DFT results

amorphous SiO2 with 4.1 OH per nm², band of the O-H stretch of hydrogen-bonded OH bonded to Si (one mode per cell) at the reacting site before the step O-H* + (O)2MoCl3* → (O)3MoCl2* + HCl (earlier: MoCl5 binds at O-H and loses Cl as HCl, then the grafted group loses Cl as HCl to another O-H), 1.5 nm² cell / rev-vdW-DF2 (remark: not checked against measurements; one small patch, and a learned potential made the glass) / out-of-plane IR intensity per cell 14 km/mol
Hf1 O4 Zr1 in Pc, monoclinic, substitutional W impurity at the Hf site neighboring a substitutional La impurity at the Hf site, polar orthorhombic phase, Hf and Zr in alternate (001) planes, charge -2, spin 3/2, about C1 symmetry, nucleus: Zr with 7 O at 2.05 to 2.31 Å, 3.46 Å from the atom with the most spin / DFT-HSE06 (remark: hardly checked against measurements for such a metal; the isotropic part is numerically unsure by about 3 MHz; the isotropic part lacks core polarization) / zirconium-91 principal hyperfine coupling (smallest in magnitude) -5.22 MHz / ⁹¹Zr principal hyperfine coupling constant of intermediate magnitude -5.70 MHz / zirconium-91 principal hyperfine coupling (largest in magnitude) -6.73 MHz
Ga1 N1, N monovacancy neighboring a substitutional Mg impurity at the Ga site, μ_tot(q = +1) = 1 μB, μ_tot(q = 0) = 0 μB / HISS (remark: one charge is never the lowest (negative U); this method missed its lab check) / (+/0) charge transition level above the VBM 1.25 eV / (+/0) charge transition level below the CBM 2.81 eV
monoclinic ZrO2 in P21/c, monoclinic, substitutional Os impurity at the Zr site, charge -1, spin 1/2, about C1 symmetry, nucleus: O with 3 Zr at 2.09 to 2.15 Å, 2.74 Å from the atom with the most spin / r²SCAN on HSE06 geometries (remark: in a test radical the isotropic part was over 25% off the all-electron value) / Fermi contact hyperfine coupling a_iso of ¹⁷O -32.6 MHz / anisotropic ¹⁷O hyperfine coupling constant b (A∥ = a + 2b) -6.51 MHz